First-principles data

With transition-state theory on r²SCAN+rVV10 with PBEsol's prefactor, we obtain for Ag adatom at a close-packed V(110) step (remark: this method missed its lab check on barriers) a rate constant k(25 °C) per path for hops along the step's lower edge of 1.1e+10 s⁻¹ and a rate constant k(100 °C) per path for hops along the step's lower edge of 3e+10 s⁻¹.

With DD-r²SCAN, we obtain for substitutional W on the Hf site complexed with a Hf-site vacancy ($\mathrm{W_{Hf}}$–$\mathrm{V_{Hf}}$) in monoclinic hafnium(IV) oxide (spin magnetic moments of 0 and 1 μB in charge states 0 and -1, respectively) (remark: one charge is never the lowest (negative U); the carrier changes its orbital on the way; one vibration describes it poorly; from an extrapolated curve; such barriers missed their lab check, and real ones can be far lower) an E$_{b}$,n (classical, CC diagram, q = 0 before capture) of 0.00 eV and a Marcus barrier for conduction-band electron capture by the 0 charge state of 0.23 eV.

With r²SCAN+rVV10, we obtain for a shorted capacitor of wurtzite ZnO (0001) between MoSi2(110) electrodes (8 cation planes thick, tetragonal MoSi2 strained to fit the film, abrupt single-domain model) (remark: not checked against measurements) an average out-of-plane polar off-centering of cations relative to anions in the bulk of 0.63 angstrom.

Calculations on the reaction Si3H8* → SiH3SiH2* + SiH3* on Si-terminated tetragonal MoSi2(112) precovered with 3.6 (Cp) per nm² (surface cell area 1.65 nm²) with r²SCAN+rVV10//rev-vdW-DF2 (remark: the same calculation in rev-vdW-DF2 missed its lab check on clean surfaces' barriers; the layer rearranges into a higher form than its reference, and a lower one may exist; the barrier may be too high, as the path starts above the reactants' lowest state; the search may have missed a lower arrangement of the layer) yield a reverse E$_{a}$ relative to isolated adsorbed products of 1.79 eV.

With r²SCAN on r²SCAN+rVV10 geometries, we obtain for the reaction Ge-O + NH3 → Ge-NH2 + H-O of one molecule with one Ge-O bond in GeO$_{2}$ glass (typical single bond of 1.76 Å, target Ge with first-shell O at 1.74, 1.75, 1.76 and 1.77 Å, departing O bonded to 2 Ge, making 126° with the bond) (remark: barely checked against measurements; a learned potential made the glass; other bonds change too; probably about 0.2 eV too low, to judge by coupled cluster on molecules; the highest of 2 saddles; includes the molecule's move from another atom, where it may react more easily; the attacked bond doesn't fully break; a higher saddle may lie on the way) a barrier to reaction from the molecule's energetically most favourable state beside the bond of 1.80 eV.

Calculations on a surface Al atom (bonded to 3 N; 2.1 Å below the adsorbate-free surface's top heavy atom) beside intact adsorbed pyridine on AlN(0001), with three F for every four top Al atoms (coverage 1.00 per nm²) with r²SCAN on r²SCAN+rVV10 geometries (remark: the slab has an unscreened polarization field; a bond of the surface opens) yield a Bader atomic charge q(Al) in the electronic ground state of 2.37 e and a Bader charge on core-ionised Al, counting the hole's positive charge of 2.56 e.

Calculations on interstitial Pt in Mo3Si (space group Pm-3n) with PBEsol on r²SCAN geometries (remark: not checked against measurements; a lower, disordered structure isn't counted) yield a dissolution energy of Pt, referenced to bulk Pt of 5.76 eV.

With r²SCAN on r²SCAN+rVV10 geometries, we obtain for an S atom (bonded to H and C, and to Si of the surface) of intact adsorbed EtSH on Si(111)-2×2 with adatoms plus rest atoms, clean (areal coverage of 0.65 per square nanometer) (remark: the real surface's full reconstruction is left out; at best metastable, as a reacted form is lower) a Bader atomic charge q(S) in the electronic ground state of -0.04 e.

Calculations on a Ga atom (bonded to 4 O at 1.82 to 1.87 Å) in a-InGaZnO (In:Ga:Zn = 2:1:3) (quenched sample no. 5, free of defects) with LAK on r²SCAN geometries (remark: such values missed their lab check; a learned potential made the glass) yield a ⁷¹Ga QCC (C_Q) of -16.7 MHz.

Calculations on a shorted FeCAP made of (001)-oriented Pca21 Hf$_{0.5}$Zr$_{0.5}$O$_{2}$ and (111)-oriented, titanium-terminated TiN electrodes (8-cation-plane film, ordered alloy, TiN (rock salt) strained in-plane to the film, abrupt interfaces, single domain, P referenced to cubic fluorite, Pt replacing the metal in the electrode's interfacial plane at the top interface, P pointing away from the top interface) with LDA on r²SCAN+rVV10 geometries (remark: not checked against measurements; an electrode reconstructed; the film became distorted at an interface; the reference film became distorted at an interface) yield a ΔSBH_n (top interface, relative to unmodified) of 1.51 eV.

With r²SCAN, we obtain for substitutional Pt on the N site ($\mathrm{Pt_{N}}$) in tetragonal Ta$_{4}$N$_{5}$ (space group I4/m, #87) (lowest-energy inequivalent site) a q$_{Bader}$(Pt) of -0.86 e, a Pt magnetic moment of 0 μB, a relaxation volume ΔV$_{rel}$ of 8.5 Å³, a minimum Pt-N distance of 2.46 angstrom and a minimum Pt-Ta distance of 2.56 angstrom.

With RPBE + harmonic transition-state theory on rescaled rev-vdW-DF2 geometries and vibrations, we obtain for H migration toward the Si-terminated (011) face of PtSi from below (axes b < a < c, the most weakly bound atom of an adsorbed layer of 10.1 H atoms/nm² (8 per cell), with the others left on the surface, from its most stable site 2.37 to 4.73 Å deep to that up to 2.37 Å deep, no tunneling) (remark: not checked against measurements) a base-10 logarithm of the rate constant in s⁻¹ at 200 °C of 10.0, a base-10 logarithm of the rate constant in s⁻¹ at 300 °C of 10.5 and a base-10 logarithm of the rate constant in s⁻¹ at 400 °C of 10.8.

With r²SCAN, we obtain for interstitial C diffusion in cubic hafnium(III) nitride (HfN) (space group Fm$\bar{3}$m, #225) (stable configuration: substitutional C on the N sublattice plus the ejected N atom) (remark: not checked against measurements; reaching this path from the most stable site may cost more) a classical energy barrier to three-dimensional migration (no ZPE) of 2.48 eV and a 3D migration energy barrier E$_{m}$ with zero-point correction of 2.46 eV.

With r²SCAN with semicore states, we obtain for an O atom (bonded to 1 In and 2 Ga at 1.83 to 2.11 Å) in amorphous indium gallium oxide with an atomic In:Ga ratio of 1:2 (quenched sample no. 8, free of defects) (remark: such values missed their lab check; a learned potential made the glass) a ¹⁷O quadrupole coupling constant (C_Q) of 5.05 MHz.

Calculations on substitutional Ni on the Si site ($\mathrm{Ni_{Si}}$) in sinoite (disilicon dinitride oxide) (charge -2, spin 1, about C1 symmetry, nucleus: N with 2 Si at 1.64 to 1.65 Å and 1 Ni at 1.93 Å, 1.93 Å from the atom with the most spin) with PBEsol on HSE06 geometries (remark: the sign means little, as η is near 1) yield a C$_{Q}$(¹⁴N) of 0.80 MHz.

With HISS, we obtain for S on Si's site with added H near the interface of pseudomorphic Si0.75Ge0.25 on Si(001) (distance from interface 1 into the Si: 3.4 Å) (remark: one site in one model; the same calculation in HSE06 missed its lab check) a thermodynamic charge transition level ε(+1/0) referenced to the Si$_{0.75}$Ge$_{0.25}$ valence band maximum of 1.04 eV.

With HSE, we obtain for the oxygen vacancy (V_O) close to the interface of arsenic-terminated In$_{0.5}$Ga$_{0.5}$As(001) with Al$_{2}$O$_{3}$ (5.2 Å deep in a-Al$_{2}$O$_{3}$ from interface 1 (top As-terminated (001) surface of In$_{0.5}$Ga$_{0.5}$As), 3-fold Al-coordinated site) (remark: one site in one model; not converged with the cell's size; a lower structure may be missing; this method missed its lab check) a disproportionation energy U_eff for 2 D^q → D^(q+1) + D^(q−1), q = +1 of -0.22 eV.

With rev-vdW-DF2, we obtain for RuO(cymene) adsorbed on Ru(10-15) precovered with 8.9 O per nm² (1.69 nm² cell, cymene: p-cymene) (remark: the layer rearranges into a higher form than its reference, and a lower one may exist; the layer has a lower arrangement that the search missed; the search may have missed a lower arrangement of the layer) a q$_{Bader}$(ads) of -0.04 e, an adsorption-induced work function change of -1.05 eV and a harmonic ν$_{max}$ of the adsorbate of 3114 cm⁻¹.

With harmonic transition-state theory on optB88-vdW//rev-vdW-DF2, we obtain for the bond-breaking step CH$_{3}$CH$_{2}$I* → C$_{2}$H$_{5}$* + iodine adatom on iridium (111) with a preadsorbed PF$_{3}$ density of 2.9 nm⁻² (surface cell area 1.03 nm²) (remark: the same calculation in rev-vdW-DF2 missed its lab check on clean surfaces' barriers; any barrier to entering the layer is left out) a log10 of the unblocked reaction probability per gas-surface encounter at 300 °C (no blocking by the layer) of 0.0.

With HSE06 on r²SCAN+rVV10 geometries, we obtain for an isolated slab with 3 metal-atom layers built from bulk ferroelectric Pca21 Hf$_{0.5}$Zr$_{0.5}$O$_{2}$ in the (111) orientation (P$_{s}$ along c, interleaved Hf and Zr atomic layers, each surface carrying 4 H$_{2}$O and the positive one donating 1 H⁺ to the negative one, counts per 45 Å² cell) (remark: not checked against measurements) an energy with respect to the bulk monoclinic (P21/c) phase and isolated H$_{2}$O at 0 K of -31.2 meV per cation.

Calculations on antipolar Pbca-Hf$_{0.25}$Zr$_{0.75}$O$_{2}$ with 6.25% of the host cations replaced by magnesium and 3.12% of the oxygen sites left vacant to compensate (0 GPa, Zr$_{23}$Hf$_{7}$Mg$_{2}$O$_{62}$ quasirandom supercell, single configuration) with r²SCAN (remark: not checked against measurements) yield a total energy relative to the ferroelectric orthorhombic phase (Pca21) of -8.3 meV per formula unit.

Calculations on antipolar orthorhombic (Pbca) ZrO2 with Nd on 6.25% of the cation sites and compensating vacancies on 1.56% of the O sites (clamped to the polar phase's (001) plane at +2% biaxial strain, in its own lowest orientation, one quasi-random Zr30Nd2O63 cell) with r²SCAN+rVV10 (remark: not checked against measurements) yield a ΔE vs. polar Pca21 film of -15.4 meV per formula unit.

With HISS, we obtain for substitutional Rh on the Ti site ($\mathrm{Rh_{Ti}}$) in tetragonal strontium titanium trioxide (space group I4/mcm, #140) (spin magnetic moments of 3 and 2 μB in charge states +2 and +1, respectively) (remark: depends on the cell's size; may include a distortion of the host itself; from an extrapolated curve; such barriers missed their lab check, and real ones can be far lower) an E$_{b}$,n (classical, CC diagram, q = +2 before capture) of 1.96 eV.

With r²SCAN, we obtain for heavily nitrogen-doped 4H-SiC (P6_3mc) with 0.781% silicon-site substitution (3.8×10²⁰ cm⁻³) (neutral dopant in a periodic supercell, quasi-cubic site with 4 C neighbors, undoped r2SCAN lattice parameters, C$_{s}$ site symmetry, without SOC) (remark: not checked against measurements; another form is close in energy, and other methods may prefer it) a calculated mean position of the majority-spin N p level in the band gap with respect to the valence band top of 0.95 eV, a calculated E$_{min}$ − E$_{VBM}$ of the majority-spin N p in-gap band of 0.83 eV, a calculated majority-spin N p gap-level top, E − E$_{VBM}$ of 1.02 eV, an in-gap N p-level filling (majority spin) of 100 % and a majority-spin N p gap-level weight on N of 35 %.

With HSE06 + a hydrogenic model with r²SCAN's band mass, we obtain for Er on Zn's site in zinc-blende ZnSe (space group F-43m) (remark: the host's gap may be too narrow; this method missed its lab check; 4f levels left out) an ε(+1/0) − E$_{v}$ of 2.40 eV and an E$_{c}$ − ε(+1/0) of 0.02 eV.

With r²SCAN, we obtain for Si on the Hf site complexed with substitutional Y on the Hf site ($\mathrm{Si_{Hf}}$–$\mathrm{Y_{Hf}}$) in hafnon (hafnium(IV) silicate) (defect charge -2, C1 point symmetry) a mean separation of the defect's silicon atom from 3 neighbouring oxygen atoms of 1.730 angstrom and a total spin magnetic moment of 1 μB.

Calculations on a Ta atom (bonded to 6 O at 1.87 to 2.18 Å; bonded to the added O; 3.2 Å into the amorphous Ta2O5 from the electrode's outer plane) at interstitial O (1.8 Å into the amorphous Ta2O5 from the electrode's outer plane) in a stack of amorphous Ta$_{2}$O$_{5}$ capacitor with TiN(001) electrodes and 5.2 excess O atoms per nm² with r²SCAN ΔSCF (remark: atoms' shifts narrowly missed their lab check; one small model of the interface; includes a wider rearrangement of the stack; a final state screened by an electron from the metal, up to 1 eV under the poorly screened one; the shift's zero is unsure by a few tenths of an eV) yield a Ta 4f XPS chemical shift from the mean binding energy 3–5.5 Å from the metal electrode in defect-free amorphous Ta$_{2}$O$_{5}$ of -0.19 eV.

With DD-r²SCAN, we obtain for substitutional Sn on the Ga site complexed with a Ga-site vacancy ($\mathrm{Sn_{Ga}}$–$\mathrm{V_{Ga}}$) in gallium monoarsenide (GaAs) (spin magnetic moments of 1 and 0 μB in charge states -1 and -2, respectively) an ε(−1/−2) − E$_{v}$ of 0.53 eV and an E$_{c}$ − ε(−1/−2) of 0.81 eV.

With r²SCAN, we obtain for an O atom (bonded to 4 Zn; 2.61 Å from the defect) at an O vacancy with one H 2.5 Å away (charge -1; as H on metal; the missing O was bonded to 1 In and 3 Zn; the metals nearest to the vacant site are Zn at 1.5 Å, Zn at 1.7 Å, In at 2.1 Å, Zn at 2.1 Å and Zn at 3.1 Å) in amorphous indium zinc oxide with an atomic In:Zn ratio of 1:3 (remark: such values missed their lab check; a learned potential made the glass; it may ionize in a larger cell; metals trap two of the electrons, and in HSE06 such forms are almost never as stable as charge +1) a ¹⁷O quadrupole coupling constant (C_Q) of 1.73 MHz and an asymmetry parameter η of the electric field gradient tensor of 0.51.

Calculations on the V_O–Ar complex in tetragonal ruthenia (RuO$_{2}$) (space group P4$_{2}$/mnm, #136) (Ar coordinated by 3 Ru and 9 O) with r²SCAN (remark: not checked against measurements; run without spin, though r2SCAN would give the crystal moments; the small cell strains the interstitial, raising its energy) yield a binding energy E$_{b}$ between the vacancy and the Ar interstitial (zero-point vibrations omitted, positive if binding is favourable) of 5.64 eV and a ZPE-corrected binding energy of interstitial argon to the vacancy (positive for attraction) of 5.64 eV.

Calculations on a surface O atom (bonded to 2 H and 3 Mg; donating an H bond to Br, donating 2 H bonds to O; 0.2 Å above the adsorbate-free surface's top heavy atom) beside reacted HBr (split into Br (with no bond to the surface) and H (on O)) on OH-terminated MgO(111) with a bridging OH density of 13.1 nm⁻² (areal coverage of 1.09 per square nanometer) with PBEsol ΔSCF on r²SCAN+rVV10 geometries (remark: its lab check passed, but had no case like this; other products may be lower) yield a binding energy E$_{b}$ of the oxygen 1s level with respect to the vacuum level of the surface without adsorbates (calibrated to one measured line) of 536.03 eV and an oxygen 1s core-electron binding energy shift (ΔCEBE) from the same level in the substrate of 3.66 eV.

Calculations on gaseous GaMe(SiMe3) (name: methyl(trimethylsilyl)gallium) with binary-encounter-Bethe (BEB) theory on G0W0 levels//ωB97X-D3(BJ) (remark: not checked against measurements) yield a total electron-impact ionization cross section at 8 eV of 0.335 Å², a total electron-impact ionization cross section at 10 eV of 0.984 Å², a total electron-impact ionization cross section at 12 eV of 1.95 Å², a total electron-impact ionization cross section at 15 eV of 4.22 Å², a total electron-impact ionization cross section at 20 eV of 9.16 Å² and a total electron-impact ionization cross section at 30 eV of 15.6 Å².